Calculated properties

optB88-vdW gives monoclinic Ga<sub>2</sub>Sb<sub>2</sub>Se<sub>3</sub>Te<sub>3</sub> [P2/m] a density of states N(E) averaged over approximately E<sub>F</sub> ± 0.2 eV of 0.424 states/eV per atom.
DFT-PBEsol gives hexagonal IrGe [P6<sub>3</sub>/mmc] a density of states N(E) averaged over approximately E<sub>F</sub> ± 0.2 eV of 0.359 states/eV per atom, an average Fermi velocity of 8.310 10⁵ m/s, a Hill-averaged shear modulus G<sub>H</sub> of 71.47 GPa, a Hill-averaged Young's modulus of 192.4 GPa, a structural energy difference relative to the Pnma form of 65.42 meV atom⁻¹ and a Poisson's ratio (Voigt–Reuss–Hill average) of 0.346.
revTPSS gives hexagonal vanadium digermanide (VGe<sub>2</sub>) [P6<sub>2</sub>22] a density of states N(E) averaged over approximately E<sub>F</sub> ± 0.2 eV of 0.613 states/eV per atom.
DFT-PBEsol predicts that orthorhombic BaRu<sub>2</sub>Ga<sub>5</sub> [Immm] has a density of states N(E) averaged over approximately E<sub>F</sub> ± 0.2 eV of 0.605 states/eV per atom.